{"compound": "aqueous species Ce(C2H4O7P2)(H2O)4⁻", "system": "roughly pentagonal bipyramidal, doublet, ligand bound by 3 phosphoryl O, protonated at alcohol O; ligand, in any protonation state: 1-hydroxyethane-1,1-diphosphonate", "method": "ωB97M-V/SMD//B3LYP-D4 with no outer waters", "lowest cerium–phosphoryl O Wiberg bond order": 0.35, "maximum Ce–O_phosphoryl Wiberg bond order to the ligand": 0.58, "Ce–O_w Wiberg bond index (min)": 0.26, "largest Wiberg index between cerium and any aqua ligand": 0.30}